formula	symmetry	case	theory	result
NiPtAu$_{2}$Ag$_{4}$ intermetallic	#6	m/n superlattice, m = 1, n = 1	MACE-MPA-0 (machine-learned potential)	ΔE$_{f}$ 0.06 eV per atom
TaNiPt intermetallic	#38	m/n superlattice, m = 1, n = 1	DFT-r2SCAN	atomic volume 14.8 Å^3/atom
CdTiAlGa intermetallic	#47	m/n superlattice, m = 1, n = 1	rev-vdW-DF2	electronic density of states near the Fermi level (within about 0.4 eV) 0.399 states/eV per atom
LaYIr2AlGa2	Cm	1 + 1 superlattice	DFT-r2SCAN	atomic volume 19.9 Å^3/atom